Simulation summary

| formula | space group | case | method | remark | result |
|---|---|---|---|---|---|
| gas-phase electron-impact dissociative ionization e + NiHF → NiF⁺ + H + 2e | - | - | CCSD(T)//ωB97X-D3(BJ) | not checked against measurements | 0 K thermochemical limit for the reaction 12.01 eV |
| gaseous VCl3(SH) | - | name: trichloro(sulfanyl)vanadium | CCSD(T)//ωB97X-D3(BJ) | not checked against measurements; a large triples correction | vertical ionisation energy (VIE) 8.80 eV; adiabatic ionisation energy 8.73 eV; electron affinity at the fixed neutral geometry 3.00 eV; adiabatic electron affinity 3.46 eV; negative-ion vertical detachment energy 3.82 eV |
| zinc-blende aluminum arsenide | No. 216 | H_i center, using elemental reference phases for the atomic chemical potentials | r²SCAN with HSE06 band edges | not checked against measurements | defect formation energy at mid-gap 1.44 eV; stable charge state q at midgap E_F -1 e |
| β-Si3N4(0001) with 6.0 NH2 and 6.0 NH per nm² | - | band of the N-H stretch of hydrogen-bonded NH2 bonded to two Si (the higher in wavenumber of 2 such; one mode per cell) at the reacting site before the step N-MoCl4* + NH3 → N-MoCl3(NH2)* + HCl (earlier: MoCl5 binds at N-H and loses Cl as HCl; one surface proton had also moved), 1.5 nm² cell | GGA-PBEsol | not checked against measurements | infrared intensity per cell for polarization perpendicular to the surface 130 km/mol |